SCAN+rVV10 run on Rh6Al2B (1 1 1) [Fm-3m, #225], 18.0 Å film finished: work function = 5.02 eV
HSE06 hybrid DFT run on SrRuSn3 (1 0 0) [I4mm, #107], 9.6 Å film finished: work function = 3.85 eV
SOGGA run on Mn2AlSi (1 0 0) [I4/mmm, #139], 7.5 Å film finished: work function = 4.56 eV
HSE06 hybrid DFT run on TiIrCuAl (1 1 0) [F-43m, #216], 4.3 Å film finished: work function = 4.30 eV
r2SCAN meta-GGA run on IrSn2, (311) film, about 8 Å thick, with Pb for the outermost Sn finished: work function = 4.31 eV
r2SCAN meta-GGA run on V2RhPd2 (1 1 0) [I4/mmm, #139], 3.8 Å film finished: work function = 4.70 eV
mBEEF run on IrAl6Si2 (10-10) [P-62m, #189], 17.3 Å film finished: work function = 3.94 eV
r2SCAN meta-GGA run on TiNbNi2Zn2, (10-10) film, about 15 Å thick finished: work function = 4.85 eV
HSE06 hybrid DFT run on Au6Ag5In, (001) film, about 12 Å thick ({110} on the underlying tetragonal axes), with Pd for the outermost Au finished: work function = 4.39 eV
r2SCAN meta-GGA run on BaAg3In [I4mm], (100) surface, 7.5 Å film finished: work function = 3.52 eV
r2SCAN+SOC run on ScZrS (1 0 0) [P4/nmm, #129], 3.6 Å film finished: work function = 3.22 eV
r2SCAN meta-GGA run on Mg3Y3Au2Ga (10-10) [P-62m, #189], 6.6 Å film finished: work function = 3.16 eV